| compound | symmetry | system | functional | remark | result |
|---|---|---|---|---|---|
| adsorbed BN(C(CH3)(NCH3))(CH3) on the (10-11) surface of ruthenium | - | - | rev-vdW-DF2 | - | shortest bond from adsorbate B to surface Ru 2.18 Å; shortest bond from adsorbate N to surface Ru 2.09 Å; B-N bond length within the adsorbate 1.49 Å; longest N-C bond length within the adsorbate 1.46 Å; C-C bond length within the adsorbate 1.50 Å |
| gaseous RhBr | - | - | ωB97M(2)//PBE0-D3(BJ) | spin-orbit coupling is treated only roughly | energy of the broken-symmetry singlet relative to the triplet 29.0 kJ/mol |
| gaseous Mg(vinyl)Cl | - | name: chloro(vinyl)magnesium | PBE0-D3(BJ)//ωB97X-D3(BJ) | not checked against measurements | vertical ionization energy 9.76 eV; adiabatic ionization energy 8.88 eV; adiabatic electron affinity 0.73 eV; anion vertical detachment energy 1.39 eV |
| one Sb atom on free-standing monolayer 1H-MoSe2 with two neighbouring empty Se columns | - | - | HSE06+rVV10 on r²SCAN+rVV10 geometries | the same calculation in r2SCAN+rVV10 missed its lab check | binding energy (at its deepest site, against the free atom, positive if bound) 3.78 eV; energy relative to the free atom (at the transition state for passing through) -2.89 eV; energy relative to an adatom on the pristine sheet (at its deepest site) -3.44 eV; energy relative to an adatom on the pristine sheet (at the transition state for passing through) -2.54 eV |
| W | Pm-3n | O bound to a monovacancy, the lowest of the inequivalent W sites, vacancies in equilibrium, under 1 bar of O2, if no compound forms | PBEsol on rescaled r²SCAN geometries | not checked against measurements | log10 of the solubility in O atoms per host atom (100 °C) -25.6; log10 of the solubility in O atoms per host atom (400 °C) -16.0; log10 of the solubility in O atoms per host atom (800 °C) -11.5 |
| solid Sn(C12H26N2) (C12H26N2 has SMILES CC([N-]C(C)(C)C)C(C)[N-]C(C)(C)C) | - | molecular solid crystallizing in P21/c, primitive cell containing 8 formula units | rev-vdW-DF2 | - | mean Sn-N bond length 2.073 Å; shortest intermolecular H-H contact 2.13 Å; shortest intermolecular C-H contact 2.70 Å; shortest intermolecular C-C contact 3.65 Å; shortest intermolecular Sn-Sn contact 4.01 Å |
| Langmuir–Hinshelwood step Si2H6* + F* → SiH3SiH2* + HF* on the Si-terminated (10-11) plane of hexagonal-phase MoSi2 | - | - | rev-vdW-DF2 | this method missed its lab check | activation barrier from the separately adsorbed reactants 1.59 eV |
| CoSi2(111) (bare, Si-Co-Si termination) | - | Co atom (bonded to 7 C, and to Si of the surface) of intact adsorbed CoCp(CO)2, adsorption density 0.91 nm⁻² | r²SCAN on r²SCAN+rVV10 geometries | partly dissociated, with a bond stretched by over 18% | Bader charge of Co (ground state) 0.46 e; Bader charge of Co (with the core hole, counting its charge) 0.35 e; adsorbate's gain of Bader electrons with the core hole (which overstates the charge transfer) 0.98 |
| the reaction CHCHC* → CHC* + CH* on Si/Ti-terminated C54-TiSi2(131) (axes a < b < c) | - | - | r²SCAN+rVV10//rev-vdW-DF2 | the same calculation in rev-vdW-DF2 missed its lab check | activation barrier from the adsorbed reactant 1.21 eV |
| [NbO(O2)(OH)3(H2O)]²⁻ in aqueous solution | - | pentagonal bipyramidal, singlet, ligand bound by 2 O; ligand, in any protonation state: peroxide | ωB97M-V/SMD//B3LYP-D4 with 12 explicit outer waters | - | total intrinsic atomic orbital charge on the outer waters -0.51 e |
| bare Rh(111) | - | surface Rh atom (bonded to 9 Rh, and to N of the adsorbate; 0.1 Å above the adsorbate-free surface's top heavy atom; one of 2 alike) beside intact adsorbed N2H4, coverage 1.01 per nm² | r²SCAN ΔSCF on r²SCAN+rVV10 geometries | - | core-level Rh 3d5/2 binding energy (from the Fermi level, calibrated to one measured line) 307.17 eV; core-level Rh 3d5/2 binding-energy shift (relative to the substrate's own line) -0.05 eV; initial-state part of the Rh 3d5/2 shift (relative to the substrate's own line) -0.20 eV; final-state (screening) part of the Rh 3d5/2 shift (relative to the substrate's own line) 0.15 eV |
| bare Ru(0001) surface relative to amorphous HfO2 with 6.7 OH nm⁻² | - | initial uptake of HfCl4 after the inhibitor 3-hexyne (100 Pa; a layer with a one-molecule gap in each cell wherever it stays), precursor pressure of 10 Pa | transition-state theory on r²SCAN+rVV10 (no better than guessing on published processes) | this method missed its lab check on sticking probabilities; first steps on ideal surfaces, not a film's selectivity; one patch of a glass that a learned potential made; the limits are for a further step that takes 1 s or no time; this approach missed its lab check on selectivity; uptake on HfO2 may be too high; uptake on Ru(0001) is rough | lower limit of log10 of the uptake rate on Ru(0001) over that on HfO2 (250 °C) -3.9; lower limit of log10 of the uptake rate on Ru(0001) over that on HfO2 (350 °C) -6.0; upper limit of log10 of the uptake rate on Ru(0001) over that on HfO2 (250 °C) -1.3; upper limit of log10 of the uptake rate on Ru(0001) over that on HfO2 (350 °C) -1.6 |
| a Ga vacancy near the interface of Al2O3 on GaN(0001) | - | 3.4 Å into the GaN from interface 1, the Ga face, (0001), of GaN against Al2O3, at a site bonded to 4 N | TASK | one site in one model; not converged with the cell's size; the same calculation in HSE06 missed its lab check | effective correlation energy U (charge -2) -0.17 eV |
| surface reaction Pt(CH2)_ad → Pt_ad + CH2_ad on PtSi(011) (Si-terminated, b < a < c axis convention) | - | - | rev-vdW-DF2 | this method puts whole depositions too far uphill | reaction energy (each species adsorbed separately) 0.29 eV |
| interstitially dissolved O in the subsurface region of CoSi(100) terminated by Co and Si | - | O areal density 1.3 nm⁻², energetically preferred site in the top 2.15 Å of the solid | BEEF-vdW on rescaled rev-vdW-DF2 geometries | the same calculation in rev-vdW-DF2 missed its lab check on pure metals; the clean slab may be magnetic | absorption energy (O taken from gaseous H2O minus H2, negative if exothermic) 2.57 eV |
| polar Pca2₁ phase of Hf0.5Zr0.5O2 with 12.5 cat.% Sc and compensating vacancies on 3.12% of O sites | - | (111) thin film under +2% epitaxial strain, equal biaxial, one Hf14Zr14Sc4O62 SQS supercell, single-domain, Cartesian 1 along the longest lattice vector of the polar cell, 3 along +P with fluorite as the zero of polarization | r²SCAN | not checked against measurements; the polar phase is strongly distorted; functionals disagree widely | piezoelectric constant d33,f of a clamped film (along its normal) 4.97 pm/V |
| aqueous cleavage of the Si-Si bond of SiH(OH)-SiH2 in the ring SiH(OH)(SiH2)4 (a cluster model of amorphous silicon) by F⁻ | - | associative attack at 1 molar etchant, with 3 more water molecules included explicitly | ωB97M-V/SMD//B3LYP-D4 | this method missed its lab check | electronic energy of the product complex relative to the separated reactants -130.4 kJ/mol |
| OH-terminated amorphous Al2O3 (restructured, HCl uptake of 3.6 molecules nm⁻²) | - | A = 1.11 nm² per surface cell | RPBE//r²SCAN+rVV10 | a rebuilt layer, which a real surface needn't reach; one patch of a glass that a learned potential made | shift of the vacuum level from the unmodified surface (against the potential deep in the slab) 1.91 eV |
| interstitial Ir solute atom in hydrogenated amorphous silicon carbonitride SiCN:H (39% H) | - | charge state +1, averaged over cells | r²SCAN | the glass is a bond-switching model | Bader charge of Ir (at the transition state of migration) -0.34 e; net spin moment (at the transition state of migration) 0 μB; distance from Ir to its nearest atom (at the transition state of migration) 1.64 Å; strain energy of the glass (at the transition state of migration) 6.73 eV |
| pair of neutral Sc and Sb atoms in vacuum | - | lowest-energy electronic solution found, vs. two non-interacting atoms | scalar-relativistic r²SCAN | not checked against measurements | interaction energy (2 Å apart) 0.857 eV; interaction energy (2.2 Å apart) -1.395 eV; interaction energy (2.4 Å apart) -2.144 eV |
| Ti3SiC2 | P63/mmc | - | optB86b-vdW on r²SCAN geometries | - | formation energy (against diamond) -0.93 eV/atom |
| wet-etch step in which HF in water breaks the SiHF-Si bond on a Si(100)-like edge of the H-capped Si10 cage | - | associative attack at 1 molar etchant, with 3 more water molecules included explicitly | ωB97M-V/SMD//B3LYP-D4 | this method missed its lab check; the change with temperature is unreliable; B3LYP-D4 and ωB97M-V disagree, so the saddle may be misplaced | Gibbs energy barrier at 80 °C (largest rise from the reactants or any minimum reached first) 81.4 kJ/mol; log10 of the Eyring rate per bond in s⁻¹ (80 °C, 1 mol/L of etchant) 0.8 |
| a-InGaZnO (In:Ga:Zn = 2:3:1) with one O atom replaced by N | - | - | HSE | a learned potential made the glass; not checked against measurements, and a related check on crystals missed | standard deviation over sites of the transition level (+1/-1) 0.26 eV; standard deviation over sites of the transition level above valence band (+1/-1) 0.24 eV |
| elementary step SiI* → I* + Si* on the Si-terminated NbSi2(10-12) slab | - | - | harmonic transition-state theory on RPBE//rev-vdW-DF2 | the saddle is mainly another motion than the bond's breaking | log10 of the backward rate constant in s⁻¹ (300 °C, per site at unit coverages) 6.2 |